DFT results

| Compound | Case | Theory | Remark | Effective correlation energy U [eV] |
|---|---|---|---|---|
| N_O in low-density a-InGaZnO4 (4.75 g/cm³) | In–O bond distances of 2.11, 2.14 and 2.26 Å at this oxygen site before the defect is introduced | r2SCAN | a learned potential made the glass; not checked against measurements, and a related check on crystals missed; a single hole may be bound too weakly; one site in one model | 0.42 |